DFT results

Q: What does HSE give for In substituting for Cd (site 1 of 2) in Ba2Cd2Sb3 [C2/m] (1 in 8) (remark: doubtful: it includes the strain energy of another functional's geometry)?
A: The substitution energy is 0.53 eV.

Task: estimate the r²SCAN result for the P_As defect (site 3 of 4) in monoclinic PdCoAs₆ [C2/m] (substituted fraction x = 1/24).
Answer: substitution energy -0.02 eV

Task: estimate the HSE result for Hf substituting for Ta in Ta2NbIn2Se6 [C2] (1 in 6) (remark: doubtful: the cells may differ in a second way, such as a distortion that only some of them made, so their differences needn't come from the stated change).
Answer: substitution energy -0.90 eV

Q: What does BEEF-vdW give for the Sb_Ge defect in stannite CZGSe [I-42m] (substituted fraction x = 1/4) (remark: doubtful: it includes the strain energy of another functional's geometry)?
A: The substitution energy is 0.76 eV.

Q: What does optPBE-vdW give for the Ag_Rh defect in cubic AlZnRhIr [F-43m] (substituted fraction x = 1/8) (remark: doubtful)?
A: The substitution energy is 1.27 eV.

Q: What does r²SCAN give for the Hf_Ta defect in tetragonal RuNb₂Ta₂ [I4/mmm] (substituted fraction x = 1/10)?
A: The substitution energy is -0.19 eV.

Q: What does PET-OMAD-S (machine-learned potential) give for In substituting for Mg in MgMoRh2 [P4/mmm] (1 in 8)?
A: The substitution energy is -0.12 eV.

Task: estimate the SCAN+rVV10 result for Bi substituting for S in In2S3 [R-3c] (1 in 18) (remark: doubtful: it includes the strain energy of another functional's geometry).
Answer: substitution energy 2.95 eV

Task: estimate the r2SCAN+SOC result for the B_C defect (site 4 of 4) in triclinic VTa₇C₈ [P-1] (substituted fraction x = 1/16) (remark: doubtful: it includes the strain energy of another functional's geometry).
Answer: substitution energy 0.08 eV

Q: What does r²SCAN give for the N_Se defect (next to 3 Mg and 3 Sc) in trigonal ScMgSe₂ [P-3m1] (substituted fraction x = 1/18)?
A: The substitution energy is 0.71 eV.

Q: What does GGA-PBEsol give for the Rh_Cd defect in chalcopyrite cadmium tin diarsenide (substituted fraction x = 1/8)?
A: The substitution energy is 0.49 eV.

Task: estimate the r²SCAN result for the Cu_Ni defect in tetragonal Ni₂NbSi₂ [I4/mmm] (substituted fraction x = 1/10).
Answer: substitution energy 0.78 eV

Q: What does HSE give for Ca substituting for Mg (site 3 of 3) in Mg9In4 [I4/m] (1 in 27)?
A: The substitution energy is -0.21 eV.

Q: What does r2SCAN+D3(BJ)-ATM give for the Sb_S defect (site 3 of 5) in monoclinic NbHf₄S₁₀ [C2/m] (substituted fraction x = 1/30) (remark: doubtful: the cells may differ in a second way, such as a distortion that only some of them made, so their differences needn't come from the stated change)?
A: The substitution energy is 2.63 eV.

Q: What does r²SCAN give for Cl substituting for C in La6In2CO [Fm-3m] (1 in 4) (remark: doubtful)?
A: The substitution energy is -1.96 eV.

Q: What does HSE give for Cu substituting for Nb in WC-type NbN [P-6m2] (1 in 18)?
A: The substitution energy is 4.50 eV.

Q: What does SevenNet-l3i5 (machine-learned potential) give for Hf substituting for Ti (12-fold site) in Ti4Ga2AlGe5 [C2] (1 in 16)?
A: The substitution energy is -0.09 eV.

Q: What does MACE-MPA-0 (machine-learned potential) give for the Zn_Co defect (site 3 of 4) in monoclinic Co₇RuNb₂Ta₂ [C2/m] (substituted fraction x = 1/21)?
A: The substitution energy is 0.31 eV.

Q: What does PET-OMAD-S (machine-learned potential) give for the Sn_Ga defect in tetragonal GaCu₂Hf₂ [P4/mbm] (substituted fraction x = 1/6)?
A: The substitution energy is -0.12 eV.

Task: estimate the r²SCAN result for the Nb_Ta defect in tetragonal TaHfN [P4/nmm] (substituted fraction x = 1/8).
Answer: substitution energy -0.01 eV

Q: What does vdW-DF2 give for the Si_Ga defect (site 1 of 2) in orthorhombic Ga₄Cu₃InO₈ [Pmm2] (substituted fraction x = 1/8)?
A: The substitution energy is -0.99 eV.

Q: What does GGA-PBEsol give for the Ga_Si defect in monoclinic BaSiP₂O₈ [C2/m] (substituted fraction x = 1/4)?
A: The substitution energy is 4.56 eV.

Q: What does r2SCAN+D3(BJ)-ATM give for P substituting for S in LiAgAl2S4 [I-4] (1 in 16) (remark: doubtful: it includes the strain energy of another functional's geometry)?
A: The substitution energy is 2.75 eV.

Q: What does GGA-PBEsol give for the Si_Ge defect (site 3 of 3) in hexagonal Mn₆ScGe₆ [P6/mmm] (substituted fraction x = 1/18)?
A: The substitution energy is -0.19 eV.